First-principles data

PET-OMAD-S (machine-learned potential) gives RuOs₃Al₄ (No. 229) a ΔHf of -0.42 eV/atom.

PET-OMat-S (machine-learned potential) predicts that AgTlI₂ (No. 140) has a ΔHf of -0.56 eV/atom.

PET-OMat-S (machine-learned potential) predicts that TiWC (No. 156) has a ΔHf of -0.50 eV/atom.

GGA-PBEsol predicts that Mo3Cu (Pm-3m) has a ΔHf of 0.19 eV/atom.